When an N atom (bonded to 3 C, and to Ru of the surface) of intact adsorbed NMe3 on Ru(0001)-p(2×2)-O (θ = 1/4, hcp sites) (at a coverage of 0.99/nm²) is calculated with RPBE ΔSCF on r²SCAN+rVV10 geometries (remark: its lab check passed, but had no case like this), the N 1s binding energy (referenced to the Fermi level, calibrated to one measured line) is 399.81 eV. We ran r²SCAN ΔSCF on r²SCAN+rVV10 geometries on an N atom (in C6H18HfN3; bonded to 2 H and Hf; accepting an H bond from O) of the adsorbed product of the step O-Hf(NEtMe)3* + NH3 → O-Hf(NH2)(NEtMe)2* + HNEtMe (earlier: Hf(NEtMe)4 binds at O-H and loses NEtMe as HNEtMe) on OH-terminated α-cristobalite SiO<sub>2</sub>(101) bearing 4.9 single Si–OH groups per square nanometer (at a coverage of 0.61/nm²) (remark: its lab check passed, but had no case like this; the product may have lower forms) and found that its N 1s XPS binding energy referred to the vacuum level of the surface before adsorption and calibrated to a single measured peak is 403.44 eV. We ran r²SCAN ΔSCF on r²SCAN+rVV10 geometries on an N atom (bonded to 2 C and Ti; N-C 1.43 to 1.44 Å, N-Ti 1.95 Å) of intact adsorbed Ti(NMe2)4 on bare RuAl(110) surface (at a coverage of 1.00/nm²) (remark: its lab check passed, but had no case like this) and found that its N 1s binding energy (referenced to the Fermi level, calibrated to one measured line) is 398.12 eV. When a surface N atom (bonded to 2 H and Al, and to Al of the adsorbate; donating 2 H bonds to N; level with the adsorbate-free surface's top heavy atom) beside the adsorbed product of the step N-AlEt2* + NH3 → N-AlEt(NH2)* + C2H6 (earlier: AlEt3 monomer binds at N-H and loses Et as C2H6) on AlN(10-10) fully covered with Al-NH<sub>2</sub> and N-H groups (one NH<sub>2</sub> per top Al, one H per top N) (at a coverage of 1.08/nm²) is calculated with HSE06 ΔSCF on r²SCAN+rVV10 geometries (remark: its lab check passed, but had no case like this; the product may have lower forms), the N 1s XPS binding energy referred to the vacuum level of the surface before adsorption and calibrated to a single measured peak is 402.68 eV and the ΔE<sub>B</sub>(N 1s) relative to the substrate line is 1.74 eV.